When CaAu4Si (space group Cmcm) is calculated with r2SCAN, the Vzz(Ca) is -0.73 ×10²¹ V/m², the EFG asymmetry parameter η at the Ca site is 0.59, the absolute value of the nuclear quadrupole coupling constant of calcium is 0.721 MHz, the highest-frequency Ca NQR line is 0.149 MHz, the Vzz(Si) is 1.17 ×10²¹ V/m² and the EFG asymmetry parameter η at the Si site is 0.60.
When BaAgGa2 (space group R-3m) is calculated with r2SCAN, the CIE L* is 72, the a* is 2, the CIE b* is 4 and the C*ab is 4.
When BaLa2Te3 (space group Immm) is calculated with r²SCAN+rVV10, the interband contribution to ε2 at 0.5 eV is 20, the interband contribution to ε2 at 0.75 eV is 3.8, the interband contribution to ε2 at 1 eV is 1.6, the interband contribution to ε2 at 1.25 eV is 2.1, the interband contribution to ε2 at 1.5 eV is 3.5 and the interband contribution to ε2 at 2 eV is 2.1.
We ran HSE06 on Cs3KAu2As2 (space group Pm) and found that its computed bandgap energy is 1.38 eV.
We ran r²SCAN+rVV10 on KTlCu2Br4 (space group I222) and found that its valence-band separation Ev1 − Ev2 is 0.38 eV.
We ran r2SCAN on TaFeAs (space group Pnma) and found that its ρλ product along the least favorable axis is 38.4 ×10⁻¹⁶ Ω m².
We ran r2SCAN on CaNi2Pt3 (space group P6/mmm) and found that its net magnetization is 0.00 Bohr magnetons per atom.
We ran HSE06 on LiBBr4 (space group P-42c) and found that its computed minimum direct band gap is 6.10 eV and its computed band gap including spin-orbit coupling is 5.83 eV.
When DyRh2Si2 (space group I4/mmm) is calculated with r2SCAN, the plasma frequency is 4.39 eV, the √⟨v_F²⟩ is 5.31 ×10⁵ m/s, the λ × ρ0 is 15.3 ×10⁻¹⁶ Ω m², the smallest principal plasma frequency is 3.81 eV, the ωp,max is 5.37 eV and the best-axis ρλ is 10.9 ×10⁻¹⁶ Ω m².
When Ca2Pt3InAl4 (space group P-4m2) is calculated with r2SCAN, the Al 3p orbital occupancy per atom is 2.3 and the band center ε_3p − EF of occupied Al states is -3.32 eV.
When AgHg4F10 (space group C2/m) is calculated with r2SCAN, the average volume of silver atoms by Bader partitioning is 15.0 Å^3, the average volume of mercury atoms by Bader partitioning is 17.2 Å^3 and the average volume of fluorine atoms by Bader partitioning is 12.7 Å^3.
We ran r²SCAN+rVV10 on Ca4Sb2N (space group I4/mmm) and found that its bulk modulus is 52 GPa.